| Crystal | Symmetry | System | Functional | Remark | Result |
|---|---|---|---|---|---|
| a free-standing (110) film of 8 cation layers cut from polar orthorhombic (Pca21) HfO2 | - | polar axis c, with 1 × (O replaced by 2 F) on each face per 36 Å² cell | HSE06 on r²SCAN+rVV10 geometries | not checked against measurements | surface energy (mean of both faces, relative to the crystal and free HF and H2O at 0 K) 0.30 J/m²; energy relative to the bulk monoclinic (P21/c) phase and free HF and H2O at 0 K 158.0 meV per cation; energy of the crystal that it was cut from relative to the bulk monoclinic (P21/c) phase 72.4 meV per cation; energy change from the bare film (per O replaced by 2 F, taking up HF and giving off H2O, negative if favorable) -3.107 eV; magnitude of the difference between its faces' vacuum levels 0.00 eV; change in ionisation energy from the bare film (from the bulk band edge, mean of both faces) 2.28 eV |
| the gas-phase reaction Ge(NMe2)(OiPr)3 → Ge(NMe2)(OiPr)2 + OiPr | - | - | PBE0-D3(BJ) | not checked against measurements | bond dissociation enthalpy at 298 K 360.0 kJ/mol; reaction entropy at 298 K and 1 bar 205 J/(mol K) |
| reaction of SiF2(NH2)2 with H2O in water to give NH3 and SiF2(OH)(NH2) | - | 1 M undissociated species in pure water, implicit solvent only | LC-ωPBE-D3(BJ)/SMD//B3LYP-D4 | checked against only a few measurements | Gibbs energy of reaction at 25 °C -34.4 kJ/mol |
| Ge(OH)⁻ + OH channel of dissociative attachment to Ge(OH)2 in the gas phase | - | - | ωB97M-V//ωB97X-D3(BJ) | not checked against measurements | thermochemical threshold energy at 0 K 3.98 eV |
| single gas-phase pair of neutral C and Ga atoms | - | lowest-energy state found, with respect to the isolated atoms | scalar-relativistic ωB97M-V | not checked against measurements | interaction energy (1.5 Å apart) 0.125 eV; interaction energy (1.6 Å apart) -1.384 eV |
| amorphous In-Ga-Zn-O (In:Ga:Zn = 2:1:1) | - | Ga atom (bonded to 4 O; 2.57 Å from the defect) at an O vacancy (charge +2; the missing O was bonded to 1 In and 2 Ga; nearest metals In at 2.0 Å, Ga at 2.6 Å, Ga at 2.7 Å, Zn at 3.1 Å and Zn at 3.3 Å) | HSE06 on r²SCAN geometries | such values missed their lab check; a learned potential made the glass; the sign means little, as η is near 1 | quadrupole coupling C_Q of ⁷¹Ga -27.7 MHz |
| quartz (silica) | P3221, no. 154 | K_i defect, total spin moment of 1 μB in the 0 charge state and 0 μB in the -1 charge state, with a metastable structure in the -1 charge state | HSE06 | one charge is never the lowest (negative U); such energies were too low in their lab check | vertical photoionization energy (electron release from charge -1) 2.74 eV; vertical emission energy if radiative (hole capture at charge -1) 5.08 eV |
| Mo/Si-terminated A15 Mo3Si(100) roughened by 0.5 monolayer of its own atoms on random lattice sites | - | arithmetic mean, n = 2 samples, simulation cell 95 Å² in area | r2SCAN | not checked against measurements | fraction of reflected electrons that keep their in-plane wavevector 0.36; fraction of electrons reflected into another band 0.65 |
| surface reaction SiH(CH3)3_ads → Si(CH3)3_ads + H_ads on Ru(0001) with 11.8 × 10¹⁴ cm⁻² of preadsorbed Si | - | A = 1.02 nm² | optB88-vdW//rev-vdW-DF2 | the same calculation in rev-vdW-DF2 missed its lab check on clean surfaces' barriers; the surface itself rearranges; counts from the reactant's rearranged layer; the clean surface's value is doubtful | energy of the transition state less that on the clean surface, both relative to the gas 0.14 eV |
| solid Zr(C5Me5)(C7H15N2)(Me)2 (C7H15N2 has SMILES CCN=C[N-]C(C)(C)C) | - | ordered model of a disordered molecular solid, P21/c symmetry, primitive-cell Z = 4 | rev-vdW-DF2 | - | density 1.310 g/cm³; lattice constant along the unique axis 11.533 Å |
| CH3CCHCCH/Mo(321) | - | - | RPBE//rev-vdW-DF2 | the same calculation in rev-vdW-DF2 missed its lab check | formation energy (against CH4(g) and H2(g)) 4.60 eV |
| electron-attachment-induced cleavage of vapor-phase LuCl2 into neutral LuCl and the atomic chlorine anion | - | - | PBE0-D3(BJ)//ωB97X-D3(BJ) | not checked against measurements | thermochemical threshold energy at 0 K 1.03 eV |